r²SCAN on HSE06 geometries predicts that a Co_i center in 4H-SiC (4H, q = 0, S = 1/2, approx. Cs point group) (remark: this charge is never the stable one) has a combined contribution of all carbon atoms to the net spin magnetisation of 0.24 electrons, a combined contribution of all cobalt atoms to the net spin magnetisation of 0.74 electrons and a combined contribution of all silicon atoms to the net spin magnetisation of 0.02 electrons.